DFT results

When a free-standing (101) film of 6 cation layers cut from polar orthorhombic (Pmn21) HfO2 (indexed on a 3.4 × 5.1 × 3.8 Å cell, with 1 × (F⁻ added on the positive face and O replaced by F on the negative face) per 26 Å² cell) is calculated with one-shot HSE06 on r2SCAN+rVV10 orbitals and geometries (remark: this method missed its lab check; it may have no barrier to the lower form; only metastable; the k-mesh can miss a band edge), the ionisation energy from the bulk band edge (polarisation's positive face) is 7.98 eV and the bulk-referenced IP on the negative side of the polarization is 7.96 eV.
We ran HSE06 on r2SCAN+rVV10 geometries on a free-standing (011) film of 7 cation layers cut from non-polar orthorhombic (Pbcn) Hf0.5Zr0.5O2 (indexed on a 4.9 × 5.7 × 5.2 Å cell, Hf and Zr in alternate planes, bare) (remark: this method missed its lab check; the k-mesh can miss a band edge) and found that its bulk-referenced ionization potential on the side with the higher vacuum level is 8.71 eV and its ionization energy (IE) from the bulk VBM to the lower of the two faces' vacuum levels is 8.45 eV.